Computed values

Crystal	Symmetry	Theory	Remark	Mixing energy relative to Pt<sub>2</sub>Ge and Pd<sub>2</sub>Ge in the P-62m structure [meV atom⁻¹]
Pd2Pt4Ge3	Amm2	DFT-r2SCAN	doubtful: the cell and its end members may not have kept one structure	-42.51